CaCo3B2 (calcium cobalt boride) in P6/mmm, #191 was studied in RPA@r2SCAN, where its formation energy equals -0.17 eV atom⁻¹.
Within SCAN+rVV10, Sr2SnI6 in C2/m (remark: doubtful: it includes the strain energy of another functional's geometry) is found to have a formation energy of -1.66 eV atom⁻¹.